Calculated properties

Q: What does PBEsol give for TiNbSi4(1 1 0) surface (F222) (8.3 Å thin film)?
A: The avg. NN distance r_NN is 2.494 Å, the geometric slab thickness excluding atomic radii is 7.481 Å and the closest atom–atom distance is 2.436 Å.

Q: What does HSE06+D3 give for a sheet of As2SSe2 (R-3m) (3 layers)?
A: The avg. NN distance r_NN is 2.601 Å, the vertical distance between the top and bottom atoms is 24.69 Å and the average interlayer spacing is 9.257 Å.

Q: What does r2SCAN+rVV10 give for a two-dimensional crystal of Si2Te3 (P-31m) (1 layer thick)?
A: The avg. NN distance r_NN is 2.532 Å, the vertical distance between the top and bottom atoms is 3.635 Å and the lattice parameter a is 6.770 Å.

Q: What does r²SCAN give for Cd4SnS5(1 0 0) surface (I4/mmm) (7.7 Å thin film)?
A: The avg. NN distance r_NN is 2.588 Å, the geometric slab thickness excluding atomic radii is 7.233 Å and the closest atom–atom distance is 2.548 Å.

Task: estimate the r²SCAN result for In2GaN3(10-10) surface (P-3m1) (5.5 Å thin film).
Answer: avg. NN distance r_NN 2.090 Å, geometric slab thickness excluding atomic radii 4.460 Å and closest atom–atom distance 1.961 Å

Task: estimate the r²SCAN result for Sc2AsTe(11-20) surface (P6_3/mmc) (3.9 Å thin film).
Answer: avg. NN distance r_NN 2.670 Å, geometric slab thickness excluding atomic radii 3.067 Å and closest atom–atom distance 2.600 Å

Task: estimate the r²SCAN result for NiAu5(1 0 0) surface (C2/m) (4.4 Å thin film) (remark: doubtful: the cell's symmetry or starting geometry may have kept it from a lower structure).
Answer: avg. NN distance r_NN 2.671 Å, geometric slab thickness excluding atomic radii 2.845 Å and closest atom–atom distance 2.617 Å

Task: estimate the r²SCAN result for YAuO(1 0 0) surface (P4/nmm) (9.5 Å thin film).
Answer: avg. NN distance r_NN 2.417 Å, geometric slab thickness excluding atomic radii 7.808 Å and closest atom–atom distance 2.127 Å